{"formula": "V8C7", "sg": "P4_332", "case": "Zr at infinite dilution", "xc": "r²SCAN", "heat of solution of Zr [eV]": -0.66, "heat of solution of Zr at saturation [eV]": 1.34, "change of volume by one atom of Zr [Å³]": 7.3}
{"formula": "Ta5N6", "sg": "P6_3/mcm", "case": "Zr at infinite dilution", "xc": "r²SCAN", "heat of solution of Zr [eV]": -3.45, "heat of solution of Zr at saturation [eV]": -0.56, "change of volume by one atom of Zr [Å³]": 2.9}
{"formula": "Fe2Co5", "sg": "C2/m", "case": "Zr at infinite dilution", "xc": "r²SCAN", "heat of solution of Zr [eV]": 0.58, "heat of solution of Zr at saturation [eV]": 1.52, "change of volume by one atom of Zr [Å³]": 10.4}
{"formula": "Ni2Si3", "sg": "P6_3/mmc", "case": "Zr at infinite dilution", "xc": "r²SCAN", "heat of solution of Zr [eV]": -0.38, "heat of solution of Zr at saturation [eV]": 1.93, "change of volume by one atom of Zr [Å³]": 10.3, "binding energy of Zr with a vacancy [eV]": 0.41}
{"formula": "FeIr2", "sg": "Immm", "case": "Zr at infinite dilution", "xc": "r²SCAN", "heat of solution of Zr [eV]": -1.63, "heat of solution of Zr at saturation [eV]": 1.49, "change of volume by one atom of Zr [Å³]": 6.8}
{"formula": "Nb2N3", "sg": "Pnma", "case": "Zr at infinite dilution", "xc": "r²SCAN", "heat of solution of Zr [eV]": -4.04, "heat of solution of Zr at saturation [eV]": 0.06, "change of volume by one atom of Zr [Å³]": 2.9}
{"formula": "Ti4CN3", "sg": "R-3m", "case": "Zr at infinite dilution", "xc": "r²SCAN", "heat of solution of Zr [eV]": -1.65, "heat of solution of Zr at saturation [eV]": 0.53, "change of volume by one atom of Zr [Å³]": 5.9}
{"formula": "Co6Si2B", "sg": "P-62m", "case": "Zr at infinite dilution", "xc": "r²SCAN", "heat of solution of Zr [eV]": 0.04, "heat of solution of Zr at saturation [eV]": 1.98, "change of volume by one atom of Zr [Å³]": 10.0}